DFT results

Ba3LaO4 (space group C2/m), (010)-oriented surface, 9.4 Å thick film; DFT (LDA) (remark: doubtful: it includes the strain energy of another functional's geometry); E_surf 1.0 J m-2
CsTlF2 (space group C2/m), (001)-oriented surface, 10.8 Å thick film; DFT-PBEsol; E_surf 0.2 J m-2
Tl2CrF6 (space group P-3m1), (11-20)-oriented surface, 8.7 Å thick film; WC (remark: doubtful: it includes the strain energy of another functional's geometry); E_surf 0.3 J m-2
ordered GaP0.5As0.5 (space group P2_1/m), (010)-oriented surface, 9.8 Å thick film; DFT (r2SCAN); E_surf 0.9 J m-2
LiNbIrAl (space group F-43m), (110) surface, 10.8 Å film; vdW-DF3-opt2 (remark: doubtful: it includes the strain energy of another functional's geometry); E_surf 2.4 J m-2
Ge3C2 (space group Imm2), (110)-oriented surface, 4.9 Å thick film; SevenNet-0 (machine-learned potential); E_surf 1.1 J m-2
CrMnAl2 (space group P4mm), (110)-oriented surface, 10.2 Å thick film; PET-OMat-S (machine-learned potential); E_surf 1.8 J m-2
Sc8C2N3 (space group C2/m), (110) surface, 5.5 Å film; PET-OMAD-S (machine-learned potential); E_surf 1.3 J m-2
Ba2SrTaO6 (space group C2/m), (010) surface, 12.1 Å film; SevenNet-0 (machine-learned potential); E_surf 0.8 J m-2
Ca2YGa6 (space group P6/mmm), (10-10) surface, 19.0 Å film; hybrid DFT (HSE06) (remark: doubtful: it includes the strain energy of another functional's geometry); E_surf 1.0 J m-2
ordered Ta0.5Nb1.5CN (space group P-6m2), (11-20)-oriented surface, 7.5 Å thick film; DFT-PBEsol; E_surf 3.4 J m-2
WTaAs3 (space group C2/m), (100)-oriented surface, 16.6 Å thick film; HSE12s (remark: doubtful: it includes the strain energy of another functional's geometry); E_surf 0.8 J m-2
Sc2Fe2CSn2 (space group C2/m), (010) surface, 5.1 Å film; hybrid DFT (HSE06) (remark: doubtful: it includes the strain energy of another functional's geometry); E_surf 1.7 J m-2
Mn2IrSi (space group F-43m), (110)-oriented surface, 4.1 Å thick film; DFT (LDA) (remark: doubtful: it includes the strain energy of another functional's geometry); E_surf 3.0 J m-2
L12 Pd3Ag, (111)-oriented surface, 4.5 Å thick film; r²SCAN+SOC (remark: doubtful: it includes the strain energy of another functional's geometry); E_surf 1.4 J m-2
La2Cu6P3 (space group P-62m), (10-10)-oriented surface, 6.2 Å thick film; DFT (r2SCAN); E_surf 1.0 J m-2
Cd2HgS2Te (space group Imm2), (100)-oriented surface, 12.9 Å thick film; DFT (LDA) (remark: doubtful: it includes the strain energy of another functional's geometry); E_surf 0.4 J m-2
MgZn5Se4Te2 (space group P31m), (10-10) surface, 18.5 Å film; hybrid DFT (HSE06); E_surf 0.3 J m-2
Mg4ScRh5 (space group P4/mmm), (110)-oriented surface, 6.6 Å thick film; rMS-RPBEl (remark: doubtful: it includes the strain energy of another functional's geometry); E_surf 1.7 J m-2
Pd6Ag2B (space group Fm-3m), (111)-oriented surface, 13.9 Å thick film; PET-OMat-S (machine-learned potential); E_surf 1.1 J m-2
FePd6Au5 (space group Cmmm), (010)-oriented surface, 11.9 Å thick film; DFT-PBEsol; E_surf 1.5 J m-2
Ir4Cu (space group I4/m), (101) surface, 6.4 Å film; vdW-DF-cx (remark: doubtful: it includes the strain energy of another functional's geometry); E_surf 3.8 J m-2
Ti2HfMoC4 (space group C2/m), (010)-oriented surface, 6.2 Å thick film; hybrid DFT (HSE06) (remark: doubtful: it includes the strain energy of another functional's geometry); E_surf 3.3 J m-2
Mo4GaGeC2 (space group P-6m2), (11-20)-oriented surface, 7.7 Å thick film; DFT (r2SCAN); E_surf 2.2 J m-2